Calculated properties

compound; case; functional; greatest distance moved by a host atom [Å]; elastic strain energy stored in the host lattice [eV]
interstitial hydrogen just below the molybdenum (110) surface; energetically most favourable site 2.15–4.3 Å into the slab, at 1.8 H atoms per square nanometre; rev-vdW-DF2; 0.11; 0.21
the transition state for diffusion of H into the Rh(110) surface; 1.6 H atoms/nm², between its most stable site on the surface and that up to 2.15 Å deep; rev-vdW-DF2; 0.19; 0.32